PBEsol run on InAsS4 (space group I-4) finished: elastic stiffness c13 = 17.36 GPa, elastic stiffness c33 = 29.31 GPa, elastic stiffness c44 = 16.07 GPa, isotropic Poisson ratio (VRH) = 0.255, longitudinal acoustic velocity (polycrystalline average) = 2.987 km/s, polycrystalline transverse sound velocity = 1.712 km/s
PBEsol run on MgAgCu2 (space group I4/mmm, No. 139) finished: elastic stiffness c13 = 97.24 GPa, elastic stiffness c33 = 136.2 GPa, elastic stiffness c44 = 69.78 GPa, Drude ħω_p (rms average over x, y and z) = 8.464 eV, ħω_p,ab = 8.388 eV, intraband plasma frequency ω_p (E ∥ c) = 8.614 eV
HSE06 run on Mo2Ru3Ni (space group P-6m2, No. 187) finished: elastic stiffness c13 = 143.4 GPa, elastic stiffness c33 = 455.2 GPa, elastic stiffness c44 = 82.34 GPa, highest spin moment of any atom = 0.966 Bohr magnetons, isotropic Poisson ratio (VRH) = 0.317, longitudinal acoustic velocity (polycrystalline average) = 6.032 km/s
PBEsol run on Ba2Ca2As2O (space group I4/mmm, No. 139) finished: elastic stiffness c13 = 22.18 GPa, elastic stiffness c33 = 86.35 GPa, elastic stiffness c44 = 23.16 GPa, isotropic Poisson ratio (VRH) = 0.229, longitudinal acoustic velocity (polycrystalline average) = 4.442 km/s, polycrystalline transverse sound velocity = 2.632 km/s